{"compound": "Ca2Pt4GeSb3", "space_group": "P-4m2", "method": "DFT-r2SCAN", "real part ε1 of the complex permittivity for 633 nm light": -4.8, "imaginary relative permittivity (2nk) at 633 nm": 12}